Formula  Case  Functional  Remark  Result
thermal Al<sub>3</sub>Sc ALD on the Al/Sc-terminated (111) face of Al<sub>3</sub>Sc with ScI<sub>3</sub> in the first half-cycle and Al(CH<sub>3</sub>CH(CH<sub>2</sub>)CH<sub>3</sub>)3 in the second  doses: 10 Pa for 2 s then 100 Pa for 10 s, with 5 s purges  a mean-field microkinetic model on r²SCAN+rVV10//rev-vdW-DF2 (worse than guessing on published processes)  this model missed its lab check; the cycles deposit an excess of the co-reactant's metal, with solid C favoured; the co-reactant alone keeps depositing its own metal  net Sc deposition per ALD cycle at 300 °C 0.00 atoms/nm²
thermal ALD of ScSi on Sc/Si-terminated ScSi(010) (axes c < a < b) from Sc(MeCp)3, then SiHCl3, then H2  doses: 10 Pa for 2 s then 100 Pa for 10 s then 100 Pa for 10 s, with 5 s purges  a mean-field microkinetic model on rev-vdW-DF2 (worse than guessing on published processes)  this model missed its lab check; the model has no silicide that is richer in Si; growth from the precursor alone may be false; the precursor already loosens a ligand as it lands; the model has no sink for the precursor's carbon, so any that stays limits growth; some by-products' volatility is assumed; saturation is unsure, as dense layers rebuild the surface; no growth of ScSi, with solid SiC favoured; that may be false, as this functional puts deposition too far uphill  net Sc deposition per ALD cycle at 200 °C 0.00 atoms/nm²; net Sc deposition per ALD cycle at 300 °C 0.047 atoms/nm²